Simulation summary

Within r2SCAN, Hf1 N1 (#225) is found to have a bulk N(EF) of 0.293 states/(eV atom).